Calculated properties

reduced-density amorphous InGaZnO4 (ρ = 4.75 g cm⁻³), Zn atom (neighbours O at 1.88, 1.98, 2.00 and 2.08 Å; nearest metal Ga at 2.87 Å), defect-free, quenched sample 7 | HSE06 ΔSCF on r2SCAN geometries (remark: not checked against measurements; a learned potential made the glass) | core-level Zn 2p binding-energy shift (relative to its element's mean in the defect-free film): -0.28 eV